{"formula": "Se₆SnTiZr", "sg": "R3", "xc": "rVV10", "elastic stiffness coefficient c44 [GPa]": 8.34, "ν_VRH": 0.318}
{"formula": "Ge₁₂PbSi₃", "sg": "P3m1", "xc": "PET-OMAD-S (machine-learned potential)", "elastic stiffness coefficient c44 [GPa]": 29.88, "ν_VRH": 0.268, "polycrystalline longitudinal sound velocity [km s⁻¹]": 4.590, "transverse elastic wave velocity in the polycrystal [km s⁻¹]": 2.585, "θ_D from the mean sound velocity [K]": 300.5}
{"formula": "Br₂FrNa₂ORb", "sg": "I4mm", "xc": "PET-MAD-S 1.6+D3(BJ) (machine-learned potential)", "elastic stiffness coefficient c44 [GPa]": 4.00, "highest Γ-point phonon frequency of the simulation cell [cm⁻¹]": 308.3, "ν_VRH": 0.266}
{"formula": "Hg5Se3Te2", "sg": "R3m", "xc": "PBEsol", "elastic stiffness coefficient c44 [GPa]": 11.97, "ν_VRH": 0.366, "polycrystalline longitudinal sound velocity [km s⁻¹]": 2.853, "transverse elastic wave velocity in the polycrystal [km s⁻¹]": 1.310, "θ_D from the mean sound velocity [K]": 139.8}
{"formula": "CdGeNa₂Se₄", "sg": "I-42m", "xc": "PET-OMat-S (machine-learned potential)", "elastic stiffness coefficient c44 [GPa]": 5.75, "ν_VRH": 0.338, "polycrystalline longitudinal sound velocity [km s⁻¹]": 2.723, "transverse elastic wave velocity in the polycrystal [km s⁻¹]": 1.348, "θ_D from the mean sound velocity [K]": 153.6}
{"formula": "GaIn₃N₅Y", "sg": "R3m", "xc": "PET-OMat-S (machine-learned potential)", "elastic stiffness coefficient c44 [GPa]": 29.19, "ν_VRH": 0.331, "polycrystalline longitudinal sound velocity [km s⁻¹]": 5.455, "transverse elastic wave velocity in the polycrystal [km s⁻¹]": 2.742, "θ_D from the mean sound velocity [K]": 365.6}
{"formula": "Pd2CdZn6", "sg": "P-62m", "xc": "MACE-MPA-0 (machine-learned potential)", "elastic stiffness coefficient c44 [GPa]": 12.03, "ν_VRH": 0.406, "polycrystalline longitudinal sound velocity [km s⁻¹]": 3.640, "transverse elastic wave velocity in the polycrystal [km s⁻¹]": 1.451, "θ_D from the mean sound velocity [K]": 195.0}
{"formula": "O₃SbY", "sg": "R3m", "xc": "PET-OMat-S (machine-learned potential)", "elastic stiffness coefficient c44 [GPa]": 17.07, "ν_VRH": 0.337, "polycrystalline longitudinal sound velocity [km s⁻¹]": 4.518, "transverse elastic wave velocity in the polycrystal [km s⁻¹]": 2.238, "θ_D from the mean sound velocity [K]": 284.2}
{"formula": "HgO₃Sr₂", "sg": "I4/mmm", "xc": "SevenNet-l3i5+D3(BJ) (machine-learned potential)", "elastic stiffness coefficient c44 [GPa]": 41.66, "ν_VRH": 0.276, "polycrystalline longitudinal sound velocity [km s⁻¹]": 4.596, "transverse elastic wave velocity in the polycrystal [km s⁻¹]": 2.556, "θ_D from the mean sound velocity [K]": 333.8}
{"formula": "W3Fe5", "sg": "P4/mmm", "xc": "MACE-MPA-0 (machine-learned potential)", "elastic stiffness coefficient c44 [GPa]": 110.3, "ν_VRH": 0.356, "polycrystalline longitudinal sound velocity [km s⁻¹]": 4.640, "transverse elastic wave velocity in the polycrystal [km s⁻¹]": 2.192, "θ_D from the mean sound velocity [K]": 312.6}
{"formula": "OsRh₂Ta", "sg": "P4/mmm", "xc": "MACE-MPA-0 (machine-learned potential)", "elastic stiffness coefficient c44 [GPa]": 197.2, "ν_VRH": 0.274, "polycrystalline longitudinal sound velocity [km s⁻¹]": 5.677, "transverse elastic wave velocity in the polycrystal [km s⁻¹]": 3.167, "θ_D from the mean sound velocity [K]": 426.0}
{"formula": "InPbSb", "sg": "P63mc", "xc": "PBEsol", "elastic stiffness coefficient c44 [GPa]": 29.22, "ν_VRH": 0.291, "polycrystalline longitudinal sound velocity [km s⁻¹]": 2.722, "transverse elastic wave velocity in the polycrystal [km s⁻¹]": 1.478, "θ_D from the mean sound velocity [K]": 157.2}